formula; symmetry; system; theory; remark; result
4-atom palladium nucleus on the surface of monolayer MoS2; -; unreacted with the surface; rev-vdW-DF2; the same calculation in r2SCAN+rVV10 missed its lab check; energy of the heaped or upright form less the flat-lying form -0.01 eV
thermal ALD of Mo on Mo(110) from MoOCl3, then O2; -; doses: 10 Pa for 2 s then 100 Pa for 10 s, with 5 s purges; a mean-field microkinetic model on r2SCAN+rVV10//rev-vdW-DF2 (worse than guessing on published processes); "this model missed its lab check; saturation is unsure, as dense layers rebuild the surface; no growth of Mo, with solid MoO2 favoured; that may be false, as this functional puts deposition too far uphill"; "net Mo deposition per ALD cycle at 100 °C 0.00 atoms/nm²; net Mo deposition per ALD cycle at 200 °C 0.00 atoms/nm²; net Mo deposition per ALD cycle at 300 °C 0.00 atoms/nm²; net Mo deposition per ALD cycle at 400 °C 0.00 atoms/nm²"
hydroxylated monoclinic HfO2(-111) surface (2.3 terminal OH/nm², 2.3 bridging OH/nm²); -; "O atom (in C9H17HfN2O3; bonded to 2 O) of the adsorbed product of the step O-Hf(C5H5)(NMe2)2* + O3 → O-Hf(NMe2)2(C5H5O3)* (earlier: HfCp(NMe2)3 binds at O-H and loses NMe2 as HNMe2), θ = 0.76 nm⁻²"; r2SCAN ΔSCF on r2SCAN+rVV10 geometries; "its lab check passed, but had no case like this; the product may have lower forms"; initial-state contribution to the substrate-referenced oxygen 1s binding-energy shift 3.34 eV
α-quartz SiO2(0001) at a coverage of 9.7 F nm⁻²; -; "etch step (*O)SiF3 + HCl(g) → *OH + SiClF3(g) (HCl breaking the last Si-O back bond; once the site has reacted with 1 HF), simulation cell of 1.44 nm²"; transition-state theory on HSE06-D3(BJ)//r2SCAN+rVV10 with a ωB97M-V cluster correction; "r2SCAN+rVV10 missed its lab check on barriers; a higher saddle may lie on the way"; "decadic logarithm of the barrier-crossing frequency per vacant site in s⁻¹ from the gas at 1 Torr and 25 °C -24.9; decadic logarithm of the barrier-crossing frequency per vacant site in s⁻¹ from the gas at 1 Torr and 250 °C -13.5; decadic logarithm of the barrier-crossing frequency per vacant site in s⁻¹ from the gas at 1 Torr and 600 °C -7.3; log10 of the rate constant in s⁻¹ for reaction from the adsorbed state at 25 °C -18.9; log10 of the rate constant in s⁻¹ for reaction from the adsorbed state at 250 °C -6.4"
subsurface H interstitial at the Si-terminated TaSi2(10-12) surface; -; 1.0 H/nm², most stable site at a depth of 2.15–4.3 Å; RPBE on rescaled rev-vdW-DF2 geometries; the same calculation in rev-vdW-DF2 missed its lab check on pure metals; "dissolution energy of hydrogen (reference: 0.5 H2 gas, negative means exothermic) 0.80 eV; energy relative to the adsorbed state H* 1.01 eV"
amorphous Ga-Zn oxide (Ga:Zn = 1:2); -; "Zn atom (bonded to 3 O; to 4 O without the defect; 2.43 Å from the defect) at an O vacancy holding one H (charge +1; as H on metal; the missing O was bonded to 1 Ga and 3 Zn; nearest metals Ga at 1.8 Å, Zn at 1.9 Å, Zn at 2.4 Å, Zn at 3.0 Å and Zn at 3.2 Å)"; r²SCAN; "such values missed their lab check; a learned potential made the glass"; "⁶⁷Zn quadrupolar coupling constant C_Q 51.7 MHz; quadrupolar asymmetry parameter ηQ 0.76"
elemental ruthenium; P63/mmc; Ag impurity on the (0001) surface, close-packed A step with fourfold microfacet, stepped (01-19) without reconstruction (A and B steps alternate, average terrace width 10.5 Å), step-attached Ag_ad, 8.1 Å of step per adatom; PBEsol; -; "height relative to the unrelaxed step edge 0.12 Å; signed horizontal distance from the ideal, unrelaxed step edge (downhill positive) 2.32 Å; nearest Ag–Ru separation 2.73 Å"
otherwise H-covered Si(110); -; "band of the Si-H stretch of SiH bonded to three Si (mixed with the Ge-H stretch of GeH3 bonded to Si; 2 modes per cell) at the reacting site before the step GeH3* → GeH* + H2(g) (at two bonded surface atoms (Si-GeH3 and Si-H)), 1.3 nm² cell"; PBEsol; not checked against measurements; IR band intensity per simulation cell (electric field along the surface normal) 8.5 km/mol
CH3CH(CH3)NCHCNCH(CH3)CH3(a) → CH3CH(CH3)NCHCNC(CH3)CH3(a) + H(a) on the Si-terminated (111) face of NiSi2; -; -; harmonic transition-state theory on RPBE//rev-vdW-DF2; -; "log10 of the forward rate constant in s⁻¹ at 200 °C 6.5; log10 of the forward rate constant in s⁻¹ at 300 °C 7.6; log10 of the forward rate constant in s⁻¹ at 400 °C 8.4; log10 kb (s⁻¹ per site, unit coverages) at 300 °C 10.7"
fluorinated α-Al2O3(0001), with 15.3 F per nm²; -; "ligand transfer F* + BCl3 → Cl* + BFCl2, which hands Cl to a top Al atom (originally bonded to 3 O and 3 F; already with 2 Cl in place of as many F), 1.37 nm² cell"; rev-vdW-DF2//r2SCAN+rVV10; "r2SCAN+rVV10 missed its lab check on barriers; a lower path may exist; a surface atom is also pulled from its site; this method's largest rise lies between other states"; "energy barrier from the adsorbed state 1.60 eV; energy of the TS referenced to the separated reactants 1.31 eV; Ea,rev (from the adsorbed products) 0.49 eV; overall barrier including desorption (largest rise from any state to a later one) 1.76 eV"
half-Heusler BiNiMg; -; -; r2SCAN (VASP); not checked against measurements; "spin-summed Fermi surface area 27.3 Å⁻²; vF (Fermi-surface average) 7.37 ×10⁵ m/s; DOS at EF 0.475 states/(eV atom)"
short-circuited TaN(111)/Al0.67Sc0.33N(0001)/TaN(111) capacitor with a wurtzite film and Ta-terminated electrodes; -; ferroelectric: 8 cation layers, single domain, ordering: zigzag minority-cation chains, electrodes: rock-salt TaN strained to the ferroelectric, interfaces: abrupt; r2SCAN+rVV10; "not checked against measurements; the electrode is strained by up to 5.4%; a band edge is near the Fermi level in r2SCAN+rVV10, so carriers may spill into the film"; P⊥(mid-film)/P⊥(bulk) 95 %
reactant complex of the gas-phase ligand exchange AlH(CH3)2 + SiH3N(CH3)2 → AlH(N(CH3)2)(CH3) + SiH3CH3; -; singlet spin state; ωB97X-D3(BJ); -; "length of the Al–C bond that is cleaved in the reaction 1.97 Å; MBO of the Al–C bond that breaks in the reaction 1.05; length of the Si–N bond that is cleaved in the reaction 1.79 Å; MBO of the Si–N bond that breaks in the reaction 0.88; d(Al–N) for the bond formed by the reaction 2.06 Å; Mayer bond order of the new Al–N bond made by the reaction 0.44"
HfCd; P4/nmm; r2SCAN structure; PBEsol; -; vF (Fermi-surface average) 6.23 ×10⁵ m/s
clean TiN(100) surface; -; "surface N atom (bonded to 5 Ti, and to B of the adsorbate; 0.2 Å above the adsorbate-free surface's top heavy atom) beside intact adsorbed BCl3, θ = 0.86 nm⁻²"; r2SCAN+rVV10; -; "shortest N–Ti bond 2.24 Å; largest bonded N–Ti distance 2.39 Å; N(surface)-B(adsorbate) bond distance 1.47 Å"
interstitial H in amorphous In-Ga-Zn-O with an In:Ga:Zn atomic ratio of 1:2:1; -; 171-atom supercell, sample 3; HISS; "a learned potential made the glass; the activation energy is too high, to judge by measurements"; long-range Em from the lowest-energy site in the +1 charge state 1.47 eV
In-Ga-Zn oxide (amorphous, 2:1:1 metal atomic ratio); -; "O atom (bonded to 3 In and 1 Ga; 2.41 Å from the defect) at interstitial H (charge -1; as a hydroxyl; nearest metals Zn at 2.5 Å, Zn at 2.6 Å, Ga at 2.7 Å, In at 2.8 Å and Ga at 3.0 Å)"; LAK on r2SCAN geometries; "such values missed their lab check; a learned potential made the glass; the structure isn't a minimum in HSE06; metals trap two of the electrons, and in HSE06 such forms are almost never as stable as charge +1; includes a lasting rearrangement of the glass"; ¹⁷O quadrupolar coupling constant C_Q -4.30 MHz
F_O defect in a-In-Ga-Zn-O with a cation ratio of In:Ga:Zn = 2:1:3; -; site-averaged; HISS; "a learned potential made the glass; not checked against measurements; the sites that gave a value needn't be typical"; ΔE_rxn of O vacancy filling (½F2 reference, charge +2 → +1, EF = EC, negative when favored) -5.04 eV
the gas-phase dissociative electron attachment e⁻ + AlOF2 → AlOF⁻ + F; -; -; PBE0-D3(BJ)//ωB97X-D3(BJ); not checked against measurements; thermochemical threshold at 0 K 3.24 eV
third transition state in the aqueous cleavage of the Si-N bond of Si(OH)3-NH2 (a cluster model of silicon nitride) by water; -; "6 further explicit waters, in pure water, associative path; at this point: 2 H transfers"; B3LYP-D4/C-PCM; -; "length of the Si–N bond to the leaving group 1.948 Å; imaginary frequency magnitude 777 cm⁻¹"
the gas-phase dissociative electron attachment e⁻ + ZnEt(OH) → Zn(OH) + C2H5⁻; -; -; r2SCAN-D4//ωB97X-D3(BJ); not checked against measurements; thermochemical threshold at 0 K 3.19 eV
2×1-reconstructed clean Si(001); -; "reaction AsH3(g) → AsH2* + H* (dissociative adsorption; AsH2 goes to the Si atom and H to the P atom) at the two atoms of one dimer (bare Si and bare P), A = 2.36 nm² per surface cell"; rev-vdW-DF2//r2SCAN+rVV10; r2SCAN+rVV10 missed its lab check on barriers; "apparent barrier referenced to separated reactants 0.04 eV; Ea,rev 1.59 eV"
OsAl intermetallic; Pm-3m; interstitial F atom, in equilibrium with HF and H2 at 1 bar each, compound phases excluded; r²SCAN; not checked against measurements; "log10 of the equilibrium concentration of dissolved F in atoms per host atom at 100 °C -56.8; log10 of the equilibrium concentration of dissolved F in atoms per host atom at 400 °C -33.2; log10 of the equilibrium concentration of dissolved F in atoms per host atom at 800 °C -22.2"
aqueous reaction SiF3-NHSiH3 + HF + H3O⁺ (Si–N cleavage, silicon nitride cluster model); -; explicit solvation by 3 extra waters, 1 molar etchant in preassociated form, associative channel; LC-ωPBE-D3(BJ)/SMD//B3LYP-D4; "this method missed its lab check; the change with temperature is unreliable; rough, as its top isn't a saddle; ωB97M-V's Si-N barriers are far below those from measured etch rates"; log10 of the pseudo-first-order Eyring rate constant per bond in s⁻¹ at 80 °C and 1 mol/L preassociated etchant 3.7